With TASK, we obtain for V_C near the interface of SiO<sub>2</sub> on the 4H polytype of SiC, (1-100) face (5.6 Å past interface 1 into 4H-SiC, position bonded to 4 silicon atoms) (remark: one site in one model; the same calculation in HSE06 missed its lab check) an ε(-1/-2) − E<sub>VBM</sub>, 4H-SiC of 2.40 eV.